Simulation summary

TaPdS2 (R-3m), on the lattice of VPdS2 / PBEsol / density of states N(E) averaged over approximately E_F ± 0.2 eV 0.264 states/eV per atom / average Fermi velocity 5.957 10⁵ m/s / direction-averaged ω_p 4.199 eV / bare in-plane plasma frequency ω_p,ab 4.788 eV / unscreened plasma frequency along c 2.657 eV / (ρλ)_avg over directions 18.81 10⁻¹⁶ Ω m²